First-principles data

Within DFT-HSE06, Sn substituting for Ta (site 2 of 2) in HfTa2NbC4 in Pmm2 (1 in 8) is found to have a substitution energy of 5.7 eV.